{"formula": "Ag2BaS2", "sg": "P-3m1", "xc": "HSE06", "theoretical minimum vertical band gap [eV]": 2.032}